Computed values

When Ta–Zr–Si–O glass (19.5 at.% Ta, 8.1 at.% Zr, 2.4 at.% Si and 69.9 at.% O) is calculated with r2SCAN+rVV10 (remark: a learned potential made the glass; this method failed its lab check; its conductivities tend to be low), the Allen-Feldman thermal conductivity at 600 K is 0.898 W m⁻¹ K⁻¹.